B2Fe2N3Y3 in No. 139, spin-restricted by DFT-PBEsol => density of states within about 0.2 eV of the Fermi level 0.526 states/eV per atom, energy relative to the ferromagnetic start 124.7 meV per Fe atom
Co3Ni in P-6m2 by r2SCAN-L => density of states within about 0.2 eV of the Fermi level 0.889 states/eV per atom, mean Fermi velocity 3.213 10⁵ m/s, spin polarisation near the Fermi level -68.61 %, largest spin moment on one atom 1.728 μB
NTi2Zn in No. 194, +2.25% shear, axes [0001] and [11-20] by r2SCAN-L => density of states within about 0.2 eV of the Fermi level 0.539 states/eV per atom
Mo2P3 in No. 12 by DFT-PBEsol => density of states within about 0.2 eV of the Fermi level 0.381 states/eV per atom
AgFeIr2 in No. 225 by DFT-HSE06 => density of states within about 0.2 eV of the Fermi level 0.496 states/eV per atom, spin polarisation near the Fermi level -48.13 %, largest spin moment on one atom 3.509 μB
Sc2PtCu2 in I4/mmm by r2SCAN+rVV10 => density of states within about 0.2 eV of the Fermi level 0.352 states/eV per atom
FeNi2Pd3 in No. 65 by DFT-r2SCAN => density of states within about 0.2 eV of the Fermi level 0.753 states/eV per atom, spin polarisation near the Fermi level -63.48 %, shear modulus (Hill average) 78.88 GPa, Young's modulus (Hill average) 208.0 GPa, largest spin moment on one atom 3.470 μB, Poisson's ratio (Hill average) 0.318
AuNi2Sn in No. 38 by DFT (LDA) => density of states within about 0.2 eV of the Fermi level 0.684 states/eV per atom